ordered In0.2Al0.8N (P21, no. 4) by r2SCAN+rVV10 → cohesive energy E_c 5.51 eV/atom